{"compound": "LiTl4F5", "space_group": "I4/m", "method": "DFT-PBEsol", "elastic Debye temperature [K]": 150.7}
{"compound": "ScZnAg₂", "space_group": "P4mm", "method": "DFT-r2SCAN", "density of states within about 0.2 eV of the Fermi level [states/eV per atom]": 0.591, "mean Fermi velocity [10⁵ m/s]": 4.304, "Drude plasma energy (mean over directions) [eV]": 4.703, "Drude plasma energy (in the basal plane) [eV]": 4.735, "Drude plasma energy (along c) [eV]": 4.638, "resistivity times mean free path, ρλ (mean over directions) [10⁻¹⁶ Ω m²]": 11.87}